DFT results

La3Cu2O7 (I4/mmm, no. 139) was studied in r2SCAN meta-GGA, where its volume equals 12.6 Å³/atom.
Within rMGGAC, C5H7N3O3 (P21/c, no. 14) (at 6 GPa) is found to have a theoretical smallest direct gap of 2.314 eV.
Pd3TeSSe4 (P3m1) (+1% biaxial strain in the (0001) plane) was studied in r²SCAN-L, where its density of states within about 0.2 eV of the Fermi level equals 0.437 states/eV per atom.
Nb5Bi (Cmmm) was studied in r2SCAN meta-GGA, where its volume equals 19.0 Å³/atom.
half-Heusler UPtSn was studied in DFT-LDA, where its magnetic moment equals 0.67 μB/atom.
Within r2SCAN meta-GGA, Hg3S2Se (I-4m2, no. 119) is found to have an energy relative to the P-4m2 order with 22% unlike pairs of 0.707 meV/atom.
Within BLYP, W2Nb (Cmcm) is found to have a density of states within about 0.2 eV of the Fermi level of 0.431 states/eV per atom.
CrBiTe2 (R-3m) (at 1.5 GPa) was studied in PBEsol+DMFT, where its largest lasting moment of a d shell in the paramagnet equals 3.073 μB and its largest instantaneous moment of a d shell equals 3.333 μB.
Within PBE+U, Rb2Co2O3F2 (Cm, no. 8) is found to have a formation energy of -1.93 eV/atom.
Pt5Ni3 (Cmmm, no. 65) (no spin) was studied in WC, where its density of states within about 0.4 eV of the Fermi level equals 1.758 states/eV per atom.
Y5NiSe4 (I4/m) was studied in DFT (PBEsol) (remark: without LO-TO splitting), where its highest zone-center phonon equals 206 cm-1.
Ba2Cu2CoO2Se2 (I4/mmm, no. 139) was studied in DFT (PBEsol), where its density of states within about 0.2 eV of the Fermi level equals 0.442 states/eV per atom, its spin polarisation near the Fermi level equals -57.49 % and its largest spin moment on one atom equals 1.812 μB.
KLaHf2O6 (Amm2, no. 38) was studied in DFT (PBEsol), where its lattice constant a equals 8.221 Å, its lattice constant b equals 5.746 Å, its lattice constant c equals 5.772 Å, its density equals 7.686 g/cm³ and its mean distance to the nearest neighbour equals 2.177 Å.
Within GW (G0W0@HSE06), Ca3YNP2 (Immm) (+1.5% uniaxial strain along [001]) is found to have a theoretical band gap of 1.72 eV.
Within r2SCAN meta-GGA, HgCd4S2Te3 (R3m, no. 160) (on the lattice of HgZn4S2Te3) is found to have a mean distance to the nearest neighbour of 2.522 Å and a mean distance from the Cd site to its 4 nearest neighbours of 2.559 Å.
Within DFT (PBEsol), Ba2SrCaS4 (P2/m, no. 10) is found to have a theoretical band gap of 1.98 eV.